reduced-density amorphous InGaZnO4 (ρ = 5.53 g cm⁻³), In atom (bonded to 6 O; 3.57 Å from the defect) at an O vacancy holding two H (charge 0; as two H on metals; the missing O was bonded to 3 In and 1 Ga; nearest metals Ga at 1.9 Å, In at 2.3 Å, In at 2.4 Å, In at 2.8 Å and In at 3.6 Å)
functional: DFT-r2SCAN
remark: not checked against measurements; a learned potential made the glass; includes a lasting rearrangement of the glass; with the core hole its sign may differ
In 1s binding energy shift in the initial-state approximation, relative to the In mean in the pristine film: -0.14 eV
change in the atom's initial-state In 1s binding energy on introducing the defect: 0.11 eV